RbTlCu2I4 (space group #23)
functional: PBEsol
⟨ε∞⟩: 4.968
long-wavelength refractive index n∞ averaged over polarisation directions: 2.229